Task: estimate the HSE06 + spin-orbit coupling result for free holes in ScInS₃ (scandium indium sulfide) in P2₁/m.
Answer: Seebeck coefficient α for a doping density of 1e+18/cm³ at 900 K 670 μV K⁻¹, Seebeck coefficient α for a doping density of 1e+19/cm³ at 900 K 472 μV K⁻¹, Seebeck coefficient α for a doping density of 1e+20/cm³ at 900 K 280 μV K⁻¹ and Seebeck coefficient α for a doping density of 1e+21/cm³ at 900 K 127 μV K⁻¹